Computed values

Cl/Si(100)-(2×1) (two Cl per dimer, one on each atom), recoil ejection of SiCl from the surface, COM kick to SiCl along the outward normal, E_recoil = 9.525 eV, 3 Si-Si bonds to slab, group's Si at depth 1.94 Å from topmost atom, A_cell = 1.18 nm², T = 0 K, one run
functional: r2SCAN molecular dynamics
gain in potential energy (at 9.72 fs): 0.94 eV
gain in potential energy (at 20.2 fs): 2.77 eV
gain in potential energy (at 33.86 fs): 4.80 eV
gain in potential energy (at 50.64 fs): 6.03 eV
gain in potential energy (at 69.3 fs): 6.54 eV
gain in potential energy (at 91.64 fs): 6.56 eV